Simulation summary

Crystal	Space group	Case	Theory	Remark	Result
Mn3Co2Ni7 intermetallic	P2/m, no. 10	-	DFT (r2SCAN)	-	electronic DOS in a window of about ±0.4 eV centered on the Fermi energy 0.627 states/eV per atom; electron spin polarization in an energy window around EF -40.99 %; maximum local spin moment 3.548 μB
Ge4Se3Te	-	freestanding sheet	DFT (PBE)	-	calculated bandgap energy 1.0 eV
hafnium titanium zirconium oxide HfTiZr2O8	P-1, no. 2	-	DFT (r2SCAN)	doubtful: it includes the strain energy of another functional's geometry	E_f -3.7 eV/atom
Te-I (0001)	-	film thickness 11.9 Å	PET-OMat-S (machine-learned potential)	-	surface formation energy 0.3 J/m^2